Calculated properties

r2SCAN meta-GGA predicts that a Li2GeF6(0001) slab (space group P321, No. 150) has a surface formation energy of 0.50 J m⁻².
r2SCANh predicts that Ga7Al8BAs8P8 (space group P1, No. 1) has an average volume per atom of 20.8 Å^3/atom.
HSE06 hybrid DFT predicts that Ca16N8SF7 (space group P-1, No. 2) has a mass per unit volume of 2.95 g/cm^3 and a formation energy with respect to competing phases of 48 meV/atom.
HSE06 hybrid DFT gives Pb2PtO6 (space group Pnnm) a calculated lowest direct bandgap of 1.17 eV.
r2SCAN+rVV10 gives CrTe5 (space group P2/m, No. 10) a net magnetic moment μ of 0.00 Bohr magnetons per atom.
r2SCAN meta-GGA gives Y2Zr2N3 (space group C2/m, No. 12) a specific surface energy of the easiest face in its most favourable termination of 1.30 J m⁻² and a work function ϕ of the energetically favoured termination of the easiest-to-form crystal face of 2.94 eV.
PET-MAD, on structures that it relaxed and DFT didn't gives the (130) surface of Ti3SnO (space group Cmcm) (remark: on (130), next to Ti) a dissociation barrier of adsorbed NH3 (MLIP, on MLIP-relaxed structures) of 0.83 eV, a NH3 dissociation TS energy from a machine-learning potential on structures it optimized of -0.298 eV and a machine-learned force field (MLFF) energy of side-by-side NH3 dissociation products at MLFF-optimized geometries of -2.04 eV.
r2SCAN meta-GGA predicts that 6H-Ba3NiRu2O9 has an average volume per atom of 13.4 Å^3/atom.
DD-RSH-CAM predicts that Sc2Ti2O7 (space group C2/m, No. 12) has a calculated bandgap energy of 7.05 eV.
r2SCAN meta-GGA predicts that L12 YAl3 has a bulk modulus B of 82 GPa.
DD-r2SCANH with spin-orbit coupling gives Ti3GeO8 (space group P2/m, No. 10) a minimum direct energy gap less the fundamental gap with the dielectric-dependent hybrid DD-r²SCANH of 0.00 eV.
r2SCAN+rVV10 gives TiTa6W5 (space group Immm, No. 71) a specific surface energy of the easiest face in its most favourable termination of 2.82 J m⁻² and a work function ϕ of the energetically favoured termination of the easiest-to-form crystal face of 4.77 eV.
r2SCAN+rVV10 gives CaNi7C32O32 (space group R3, No. 146) a mass per unit volume of 1.94 g/cm^3, a formation energy with respect to competing phases of 486 meV/atom and an E_coh per atom of 5.83 eV per atom.
the study of a defect (r2SCAN, against HSE06's band edges) gives Sn on Ta's site in Ba2Ta2O7 (space group Cmcm) an E_form (mid-gap Fermi level, growth conditions favoring the defect) of 1.25 eV.
r2SCAN meta-GGA gives NiRh3B3 (space group R-3) a calculated bandgap energy of 0.00 eV.
r2SCAN+rVV10 predicts that the (010) surface of Li3SbS4 (space group Pmn21) has an electron affinity Eea calculated with a semilocal XC functional of 3.89 eV and an ionisation energy I at the semilocal level of 6.51 eV.
r2SCAN meta-GGA predicts that an Er3Zn7Ga4(010) slab (space group C2/m, No. 12) has a surface formation energy of 1.32 J m⁻².
r2SCAN meta-GGA gives F_i in Cu3SbTe4 (space group I-42m, No. 121) a single-atom fluorine binding energy in the host of 2.32 eV, a ΔV on adding one F atom of 3.9 Å3 and a ΔM_tot of the cell on adding one F atom of 0.00 Bohr magnetons.
r2SCAN+U gives BaFe12O19 (space group P63/mmc, No. 194) a surface oxygen vacancy formation energy of 0.87 eV.
r2SCAN meta-GGA predicts that La2MoN3 (space group Immm) has a shear modulus of 80 GPa and a Young's modulus E of 204 GPa.
derived from HSE06, and from the study of doping limits (r2SCAN+rVV10, against HSE06's band edges) predicts that ZnInAlS4 (space group I-4, No. 82) has an energy difference between the n-type and p-type doping limits of 1.48 eV.
r2SCAN+rVV10 gives an Ag8PdIn7Te8Se8(22-1) slab (space group C2, No. 5) a surface formation energy of 0.41 J m⁻².
r2SCANh predicts that TlLa12Ag3Ge4S28 (space group P3, No. 143) has an average volume per atom of 23.5 Å^3/atom.
HSE06 hybrid DFT gives Cu2FeSnSe4 (space group I-42m) a calculated bandgap energy of 1.03 eV. In experiments on Cu2FeSnSe4 (stannite, I-42m), the optical gap is 1.18 eV (approximate, film grown at 400 C, UV-visible spectrophotometry).
r2SCAN meta-GGA gives a CeCo3Ga2(10-10) slab (space group P-62m, No. 189) a meta-GGA (r2SCAN) adsorption energy for *H of -0.57 eV.
r2SCAN+D4 predicts that Al2S3 (space group R-3m) has a bulk modulus B of 45 GPa.
r2SCAN meta-GGA predicts that LaNi2Si (space group R-3m, No. 166) has a shear modulus of 29 GPa and a Young's modulus E of 80 GPa.
r2SCAN meta-GGA gives BaLa2O4 (space group Fd-3m, No. 227) an average volume per atom of 20.6 Å^3/atom.
HSE06 hybrid DFT predicts that Al10Ge2O19 (space group Pm) has a calculated lowest direct bandgap of 4.34 eV.
a hydrogen-like model (on r2SCAN's band mass) predicts that F on O's site in Cd2Ta2O7 (space group Fd-3m) (remark: a hydrogen-like estimate) has a depth of the deepest CTL from the closest band edge (HSE06 hybrid functional) of 0.00 eV and a HSE06 donor transition level of the dopant below the conduction-band minimum of 0.00 eV.
r2SCAN meta-GGA gives a RbNi2In9(0001) slab (space group P6/mmm, No. 191) an adsorption energy of intact H2 (r²SCAN) of -0.07 eV.
HSE06 hybrid DFT gives Lu2Te4O11 (space group C2/c, No. 15) (remark: without LO-TO splitting) a highest optical phonon frequency at Γ of 810 cm-1.